Calculated properties

crystal, method, remark, result
single Zr adatom on clean ZrN(100), r2SCAN+rVV10, the program warned about an electronic state, "shortest distance to an N atom at the transition state of the lowest-barrier hop 2.16 Å; transition-state height above the clean surface's topmost atom, for the lowest-barrier hop 1.84 Å; Bader charge in the transition state (TS) of the easiest hop 0.53 e; adatom local spin magnetic moment, magnitude, by Hirshfeld analysis at the saddle of the minimum-barrier hop 0.00 μ_B"
a single Zr adatom on bare AlN(10-10), r2SCAN+rVV10, -, "d(ad–N), shortest, most stable site 2.07 Å; adsorption height at the most stable site, measured from the clean surface's topmost atom 1.57 Å; Bader charge at the lowest-energy site 1.02 e; absolute Hirshfeld spin moment of the adatom at its most stable site 0.88 μ_B"
a single Si adatom on monolayer h-BN, r2SCAN+rVV10, -, "d(ad–N), shortest, most stable site 2.17 Å; adsorption height at the most stable site, measured from the clean surface's topmost atom 2.41 Å; Bader charge at the lowest-energy site 0.11 e; absolute Hirshfeld spin moment of the adatom at its most stable site 1.48 μ_B"